crystal, symmetry, case, functional, remark, result
Al, -, "Oᵢ defect, ground-state configuration along the migration path", RPBE, the same calculation in PBEsol missed its lab check, isotropic elastic dipole (positive for lattice expansion) 4.3 eV
B2 NiAl, Pm-3m, Sn on Al's site, r2SCAN, not checked against measurements, isotropic elastic dipole (positive for lattice expansion) 8.2 eV
GaAs, -, "Co_Ga defect, minimum-energy configuration at every charge state", r2SCAN, -, "elastic dipole P at charge -1, Fermi level at the valence band maximum, with P_ij = P δ_ij (positive for expansion of the host) -2.1 eV"
cubic diamond (C), -, "Co_C defect, minimum-energy configuration at every charge state", HSE06, -, "elastic dipole P at charge +1, Fermi level at the valence band maximum, with P_ij = P δ_ij (positive for expansion of the host) 21.0 eV"
Pt, -, Hf_Pt defect, RPBE, the same calculation in PBEsol missed its lab check, isotropic elastic dipole (positive for lattice expansion) 5.5 eV
rocksalt TiC, "Fm3̄m, cubic", N_C defect, r2SCAN, not checked against measurements, isotropic elastic dipole (positive for lattice expansion) -2.4 eV
CsCl-type RuAl, -, W_Al defect, RPBE, not checked against measurements, isotropic elastic dipole (positive for lattice expansion) 3.7 eV
Si, -, "Nbᵢ defect, minimum-energy configuration at every charge state", r2SCAN, -, "elastic dipole P at charge +2, Fermi level at the valence band maximum, with P_ij = P δ_ij (positive for expansion of the host) 7.4 eV"
zincblende SiGe, "F4̄3m, cubic", "Coᵢ defect, atomically ordered alloy, minimum-energy site along the migration pathway", r2SCAN, a rival form or path lies close; not checked against measurements, "elastic dipole P at charge +1, Fermi level at the valence band maximum, with P_ij = P δ_ij (positive for expansion of the host) 2.5 eV"
Ir, -, Ge_Ir defect, PBEsol, this method missed its lab check, isotropic elastic dipole (positive for lattice expansion) 0.8 eV
Au, -, Mg_Au defect, r2SCAN, the same calculation in PBEsol missed its lab check, isotropic elastic dipole (positive for lattice expansion) -0.9 eV
3C-SiC, -, "W_Si defect, minimum-energy configuration at every charge state", DD-r2SCAN, not checked against measurements, "elastic dipole P at charge +2, Fermi level at the valence band maximum, with P_ij = P δ_ij (positive for expansion of the host) 8.1 eV"
MgO, -, "Oᵢ defect, minimum-energy configuration at every charge state", r2SCAN, not checked against measurements, "elastic dipole P at charge -2, Fermi level at the valence band maximum, with P_ij = P δ_ij (positive for expansion of the host) 29.7 eV"
Mo, -, Ru_Mo defect, PBEsol, this method missed its lab check, isotropic elastic dipole (positive for lattice expansion) -3.2 eV
fluorite-type NiSi₂, -, B_Si defect, r2SCAN, not checked against measurements, isotropic elastic dipole (positive for lattice expansion) -8.4 eV
diamond-cubic Ge, Fd-3m, "interstitial Mg, in the lowest form on its migration path", PBEsol, the same calculation in r2SCAN missed its lab check, "elastic dipole P at charge +2, Fermi level at the valence band maximum, with P_ij = P δ_ij (positive for expansion of the host) 8.5 eV"